r2SCAN (on a learned potential's structures, which DFT didn't relax again where its forces were small, with any size correction from that potential's own relaxations) run on Ga₄As₂O₉ [Pbam], ion: Cu, by: interstitial, directions: 1 finished: migration barrier for interstitial Cu along the easiest path = 1.34 eV
r2SCAN (on a learned potential's structures, which DFT didn't relax again where its forces were small, with any size correction from that potential's own relaxations) run on Ti₃SnO₈ [Cmmm], ion: Cu, by: interstitial, directions: 1 finished: migration barrier for interstitial Cu along the easiest path = 0.738 eV
r2SCAN (on a learned potential's structures, which DFT didn't relax again where its forces were small, with any size correction from that potential's own relaxations) run on Gd₃Y₁₃O₂₄ [P1] (remark: here with no correction for the supercell's size) finished: migration barrier for interstitial Cu along the easiest path = 0.954 eV
r2SCAN (on a learned potential's structures, which DFT didn't relax again where its forces were small, with any size correction from that potential's own relaxations) run on Ba₃Zr₂O₇ [I4/mmm] (remark: here with no correction for the supercell's size) finished: migration barrier for interstitial Cu along the easiest path = 0.485 eV
r2SCAN+U (on a learned potential's structures, which DFT didn't relax again where its forces were small, with any size correction from that potential's own relaxations) run on CaMgTi2O6 [R3] finished: migration barrier for interstitial Cu along the easiest path = 1.419 eV
r2SCAN (on a learned potential's structures, which DFT didn't relax again where its forces were small, with any size correction from that potential's own relaxations) run on yttrium indate [P6₃cm] finished: migration barrier for interstitial Cu along the easiest path = 0.654 eV
r2SCAN (on a learned potential's structures, which DFT didn't relax again where its forces were small, with any size correction from that potential's own relaxations) run on calcium orthoplumbate [Pbam] finished: migration barrier for interstitial Cu along the easiest path = 0.843 eV
r2SCAN (on a learned potential's structures, which DFT didn't relax again where its forces were small, with any size correction from that potential's own relaxations) run on LiTa₃O₈ [C2/c] finished: migration barrier for interstitial Cu along the easiest path = 0.253 eV
r2SCAN (on a learned potential's structures, which DFT didn't relax again where its forces were small, with any size correction from that potential's own relaxations) run on Pb₂Ti₃O₈ [C2/m] finished: migration barrier for interstitial Cu along the easiest path = 0.983 eV
r2SCAN (on a learned potential's structures, which DFT didn't relax again where its forces were small, with any size correction from that potential's own relaxations) run on Ba₂ZnN₂ [I4/mmm] finished: migration barrier for interstitial Cu along the easiest path = 1.471 eV
r2SCAN (on a learned potential's structures, which DFT didn't relax again where its forces were small, with any size correction from that potential's own relaxations) run on sanbornite (barium disilicate) (remark: here with no correction for the supercell's size) finished: migration barrier for interstitial Cu along the easiest path = 0.477 eV
r2SCAN (on a learned potential's structures, which DFT didn't relax again where its forces were small, with any size correction from that potential's own relaxations) run on clinopyroxene magnesium metagermanate [C2/c] finished: migration barrier for interstitial Cu along the easiest path = 1.342 eV
r2SCAN (on a learned potential's structures, which DFT didn't relax again where its forces were small, with any size correction from that potential's own relaxations) run on Ho₅Rh₂O₁₂ [C2/m] finished: migration barrier for interstitial Cu along the easiest path = 2.811 eV
r2SCAN (on a learned potential's structures, which DFT didn't relax again where its forces were small, with any size correction from that potential's own relaxations) run on Bi₂GeO₅ [Cmc2₁] finished: migration barrier for interstitial Cu along the easiest path = 0.27 eV
r2SCAN (on a learned potential's structures, which DFT didn't relax again where its forces were small, with any size correction from that potential's own relaxations) run on ilmenite-type magnesium metatitanate finished: migration barrier for interstitial Cu along the easiest path = 1.654 eV
r2SCAN (on a learned potential's structures, which DFT didn't relax again where its forces were small, with any size correction from that potential's own relaxations) run on M'-LuTaO4 [P2/c], ion: Cu, by: interstitial, directions: 1 finished: migration barrier for interstitial Cu along the easiest path = 0.666 eV
r2SCAN (on a learned potential's structures, which DFT didn't relax again where its forces were small, with any size correction from that potential's own relaxations) run on orthorhombic La₂CoO₄ [Cmce] finished: migration barrier for interstitial Cu along the easiest path = 0.365 eV
r2SCAN (on a learned potential's structures, which DFT didn't relax again where its forces were small, with any size correction from that potential's own relaxations) run on MgZn2O3 [Immm], ion: Cu, by: interstitial, directions: 1 finished: migration barrier for interstitial Cu along the easiest path = 0.282 eV
r2SCAN (on a learned potential's structures, which DFT didn't relax again where its forces were small, with any size correction from that potential's own relaxations) run on pyrochlore neodymium tin oxide, ion: Cu, by: interstitial, directions: 1 finished: migration barrier for interstitial Cu along the easiest path = 1.61 eV
r2SCAN (on a learned potential's structures, which DFT didn't relax again where its forces were small, with any size correction from that potential's own relaxations) run on La₂HgO₄ [C2/m], ion: Cu, by: interstitial, directions: 1 finished: migration barrier for interstitial Cu along the easiest path = 0.55 eV
r2SCAN+U (on a learned potential's structures, which DFT didn't relax again where its forces were small, with any size correction from that potential's own relaxations) run on LaCoB₅O₁₀ [P2₁/c] finished: migration barrier for interstitial Cu along the easiest path = 1.363 eV
r2SCAN (on a learned potential's structures, which DFT didn't relax again where its forces were small, with any size correction from that potential's own relaxations) run on ytterbium stannate [Fd3̄m] finished: migration barrier for interstitial Cu along the easiest path = 1.934 eV
r2SCAN (on a learned potential's structures, which DFT didn't relax again where its forces were small, with any size correction from that potential's own relaxations) run on TbBi₂O₄Br [P4/mmm] finished: migration barrier for interstitial Cu along the easiest path = 0.456 eV
r2SCAN (on a learned potential's structures, which DFT didn't relax again where its forces were small, with any size correction from that potential's own relaxations) run on strontium monoaluminate [P2₁/c] finished: migration barrier for interstitial Cu along the easiest path = 1.893 eV